Calculated properties

Q: What does a mean-field microkinetic model on rev-vdW-DF2 (worse than guessing on published processes) give for plasma-free ALD of Ti5Si3 on Si/Ti-terminated Ti5Si3(0001) using Ti(N(CH3)2)4 followed by SiHCl3 and then H2 (doses: 10 Pa for 2 s then 100 Pa for 10 s then 100 Pa for 10 s, with 5 s purges) (remark: this model missed its lab check; the model has no sink for the precursor's carbon, so any that stays limits growth; some by-products' volatility is assumed; etching; that may be false, as this functional puts deposition too far uphill; the amount may depend on the film's assumed reach)?
A: The net Si growth per cycle at 300 °C is -2.3 atoms/nm², the net Ti growth per cycle at 300 °C is -3.8 atoms/nm², the net Si growth per cycle at 400 °C is -5.6 atoms/nm² and the net Ti growth per cycle at 400 °C is -9.4 atoms/nm².

Task: estimate the result of a mean-field microkinetic model on rev-vdW-DF2 (worse than guessing on published processes) for two-step thermal ALD of TiSi2 (Ti(C6H6)2 → SiH2Cl2) on the Si-terminated (021) face of C49-TiSi2 (axis convention a < c < b) (doses: 10 Pa for 2 s then 100 Pa for 10 s, with 5 s purges) (remark: this model missed its lab check; growth from the precursor alone may be false; the model has no sink for the precursor's carbon, so any that stays limits growth; some by-products' volatility is assumed; no growth of TiSi2, with solid SiC favoured; that may be false, as this functional puts deposition too far uphill; the lack of growth may be false, as a ligand can't leave in the model).
Answer: net Si growth per cycle at 100 °C 0.00 atoms/nm² and net Ti growth per cycle at 100 °C 0.00 atoms/nm²